Simulation summary

Compound  Space group  Functional  Result
Ti6Mn5Ir  Immm  DFT (r2SCAN)  site moments (Ir) 0.11 μB
CeYO2Te  I4mm  DFT (r2SCAN)  site moments (Ce) 0.91 μB
AgCuCo2F8  Cmmm  r2SCAN+U  site moments (Ag) -0.38 μB; site moments (Cu) -0.93 μB; site moments (Co) 2.59 μB
Mn2Au6Zn  P4_2/mnm  DFT (r2SCAN)  site moments (Mn) 4.23 μB
Co2Zn  I4/mmm  DFT (r2SCAN)  site moments (Co) 1.77 μB; site moments (Zn) -0.06 μB
Y6GaSe4  Cmcm  r2SCAN+rVV10  site moments (Ga) -0.03 μB
CuMn2(PO4)2  P-1  r2SCAN+U  site moments (Cu) -0.66 μB; site moments (Mn) 4.19 μB
Co3Ni2Ir4  C2/m  DFT (r2SCAN)  site moments (Ni) 0.93 μB
Sr3CuFe2O9  P-3m1  r2SCAN+U  site moments (Cu) -0.82 μB; site moments (Fe) 3.15 μB
Ni3IrGa4  I4/mmm  DFT (r2SCAN)  site moments (Ir) 0.10 μB
Fe5Ir  Cmmm  DFT (r2SCAN)  site moments (Ir) 0.77 μB
CsTiSn2Cl8  P-1  r2SCAN+U+rVV10  site moments (Ti) 0.81 μB